A complex of the hafnium vacancy and a hydrogen interstitial in o-hafnium oxide in Pca2₁ (charge -3, C1 symmetry, local vibrational mode: the highest of 2, mainly a stretch of O-H) was studied in HSE06 at r²SCAN's lattice, where its mode frequency (harmonic) equals 3779 cm-1. Within r²SCAN+rVV10, (001)-oriented polar orthorhombic Hf₀.₅Zr₀.₅O₂ (space group Pca2_1) between short-circuited (111)-oriented rhodium electrodes (8 cation planes thick, ordered alloy, fcc Rh strained to fit the film, abrupt single-domain model, polarization counted from cubic fluorite) (remark: not checked against measurements) is found to have an electrode ε2 (lower principal value, matched to film, tensile +) of -5.4 % and a maximum in-plane principal strain applied to the electrode to match the film (positive for tension) of 3.3 %. Li-Si co-doped wurtzite AlN with 2.08% Li and 4.17% Si on the cation sites (stress-free, one quasi-random Al45Si2LiN48 cell) was studied in PBEsol, where its longitudinal wave velocity along the c axis at constant electric displacement equals 10.74 km/s. Zn-Ta co-doped wurtzite AlN with 33.3% Zn and 16.7% Ta on the cation sites (stress-free, one quasi-random Al24Zn16Ta8N48 cell, uniform polarization reversal through the layered hexagonal structure) was studied in HSE06 on r²SCAN+rVV10 geometries (remark: not checked against measurements), where its transition-state energy for polarization switching, relative to the initial polar state equals 122.1 meV per formula unit. Within LAK on r²SCAN geometries, a Ga atom (bonded to 4 O; 2.59 Å from the defect) at interstitial H (charge -1; as a hydroxyl; nearest metals Ga at 2.4 Å, Ga at 2.5 Å, Ga at 2.5 Å, Ga at 2.6 Å and Ga at 2.7 Å) in amorphous Ga2O3 (remark: such values missed their lab check; a learned potential made the glass; metals trap two of the electrons, and in HSE06 such forms are almost never as stable as charge +1; includes a lasting rearrangement of the glass) is found to have a nuclear quadrupole coupling constant C_Q of ⁷¹Ga of 19.9 MHz. Within ωB97M-V//ωB97X-D3(BJ), SH elimination from gaseous BBr₂(SH)⁺ yielding BBr₂⁺ (remark: not checked against measurements) is found to have a ΔE of dissociation at 0 K of 1.48 eV. gaseous SFBr (name: bromofluorosulfur) was studied in binary-encounter-Bethe (BEB) theory on Hartree-Fock orbitals with an ωB97M-V threshold (remark: not checked against measurements), where its total EI cross section (70 eV) equals 7.77 Å², its total EI cross section (100 eV) equals 7.56 Å², its total EI cross section (200 eV) equals 6.01 Å², its total EI cross section (500 eV) equals 3.54 Å² and its total EI cross section (1000 eV) equals 2.15 Å². an interstitial O2 molecule in amorphous InGaZnO4 of low density (5.53 g/cm³) (at a site beside a void where it rests at charge 0 as a triplet O2 molecule, with O bonded to no metal, and O bonded to no metal) was studied in HSE06 (remark: a learned potential made the glass; not checked against measurements, and a related check on crystals missed; one site in one model; includes a lasting rearrangement of the glass), where its effective correlation energy U_eff equals 0.00 eV.